Relaxed structures from a DFT study of the aqueous oxidation of the Si-Ge bond of SiH(OH)2-GeH3 (a cluster model of SiGe) by H2SO5; 3 further explicit waters, its parts already together, multistep oxidation

They can include metastable forms and fragments. Learned potentials proposed many of the starting structures.

The reactants' complex (1 Ge, 14 H, 10 O, 1 S and 1 Si atoms, singlet), relaxed in B3LYP-D4 in a continuum of water:
27
pbc="F F F"
O 1.545 1.155 0.371
Si 0.275 1.735 1.275
O -0.948 0.597 1.275
Ge -0.395 3.788 0.262
O 1.011 0.666 -2.217
O 0.313 -0.582 -2.047
S -1.313 -0.381 -2.326
O -1.731 -1.766 -2.171
O -1.443 0.155 -3.661
O -1.796 0.517 -1.284
O -0.166 -1.875 1.727
O 2.323 -1.4 1.021
O -1.388 -3.319 0.072
H -0.653 -2.495 1.034
H 0.671 1.837 2.698
H -1.394 0.494 0.396
H 0.627 4.893 0.594
H -1.774 4.219 0.795
H -0.475 3.632 -1.267
H 1.239 0.895 -1.27
H 1.936 0.284 0.636
H -0.533 -0.94 1.61
H 0.808 -1.812 1.469
H 2.996 -1.534 1.709
H 2.646 -1.886 0.244
H -1.517 -2.787 -0.749
H -0.866 -4.092 -0.197

The products' complex (1 Ge, 14 H, 10 O, 1 S and 1 Si atoms, singlet), relaxed in B3LYP-D4 in a continuum of water:
27
pbc="F F F"
O -0.527 -0.791 2.184
Si -1.534 -0.978 0.918
O -1.816 0.556 0.35
Ge -1.122 -3.595 -0.884
O -0.904 -1.845 -0.319
O 1.075 2.991 0.099
S 0.759 2.66 1.489
O -0.825 2.643 1.618
O 1.18 3.664 2.442
O 1.209 1.297 1.835
O 0.181 1.754 -2.172
O 2.726 -0.224 0.136
O 0.987 -0.607 -1.672
H 0.159 -0.084 2.135
H -2.756 -1.629 1.408
H -2.098 0.691 -0.569
H -2.458 -4.052 -0.291
H -1.122 -3.477 -2.409
H 0.089 -4.348 -0.324
H 0.433 2.241 -1.351
H -1.23 1.892 1.085
H 0.625 0.333 -1.912
H -0.786 1.819 -2.226
H 2.265 0.381 0.765
H 3.506 0.263 -0.173
H 1.737 -0.46 -0.968
H 0.248 -1.095 -1.192

The reactants' complex (1 Ge, 14 H, 10 O, 1 S and 1 Si atoms, singlet), relaxed in B3LYP-D4 in a continuum of water:
27
pbc="F F F"
O 1.541 -3.435 0.04
Si 1.129 -1.899 -0.388
O 1.145 -1.025 1.097
Ge 2.686 -0.838 -1.853
O -0.131 0.629 -1.222
O 0.097 2.031 -1.002
S 0.209 2.337 0.621
O 0.48 3.753 0.592
O 1.333 1.519 1.092
O -1.054 1.93 1.208
O -2.676 0.575 -1.783
O 0.067 -1.778 3.186
O -3.539 2.44 0.003
H 2.459 -3.641 0.278
H -0.27 -2.023 -0.832
H 0.671 -1.377 1.996
H 2.995 0.592 -1.384
H 2.102 -0.803 -3.276
H 3.993 -1.657 -1.87
H -1.123 0.603 -1.443
H 1.217 -0.004 1.11
H -2.843 0.886 -2.687
H -3.095 1.251 -1.19
H 0.47 -2.595 3.528
H -0.872 -1.99 3.048
H -2.727 2.352 0.546
H -4.264 2.165 0.584

An intermediate (1 Ge, 14 H, 10 O, 1 S and 1 Si atoms, singlet), relaxed in B3LYP-D4 in a continuum of water:
27
pbc="F F F"
O 2.287 -0.388 1.253
Si 1.392 0.519 -0.471
O 0.739 -1.015 -0.716
Ge 0.398 2.073 1.073
O 0.55 1.393 -1.744
O 0.71 0.788 -3.072
S -0.773 0.282 -3.609
O -1.199 -0.725 -2.627
O -1.632 1.445 -3.637
O -0.393 -0.265 -4.893
O 0.33 -0.892 3.143
O -2.614 -0.422 -0.176
O -0.911 -1.863 1.056
H 2.769 -1.208 1.051
H 2.787 0.613 -0.935
H 0.089 -1.051 -1.457
H -0.993 1.554 1.495
H 1.246 2.243 2.35
H 0.21 3.461 0.432
H -2.2 -0.434 -1.068
H 1.666 -0.615 1.99
H 0.494 -1.496 3.886
H 0.002 -0.068 3.54
H -1.679 -1.279 0.681
H -2.53 0.497 0.127
H -0.582 -1.487 1.934
H -0.16 -1.662 0.395

An intermediate (1 Ge, 14 H, 10 O, 1 S and 1 Si atoms, singlet), relaxed in B3LYP-D4 in a continuum of water:
27
pbc="F F F"
O 1.258 -0.003 1.112
Si 0.547 0.903 -0.413
O -0.447 -0.506 -0.684
Ge -0.245 2.651 1.029
O -0.193 1.779 -1.766
O 0.097 1.147 -3.062
S -1.319 0.671 -3.77
O -1.906 -0.288 -2.823
O -2.127 1.857 -3.948
O -0.801 0.072 -4.981
O 2.743 -2.085 0.618
O -0.342 -0.774 3.103
O -0.968 -2.305 0.929
H 1.849 -0.804 0.921
H 1.883 0.767 -1.016
H -1.084 -0.495 -1.464
H -1.184 3.649 0.327
H -1.001 2.026 2.221
H 0.959 3.434 1.596
H -0.944 -0.072 3.401
H 0.685 -0.236 1.898
H 3.6 -1.851 0.226
H 2.317 -2.659 -0.04
H -1.897 -2.575 0.85
H 0.069 -1.13 3.908
H -0.88 -1.879 1.816
H -0.67 -1.295 0.011
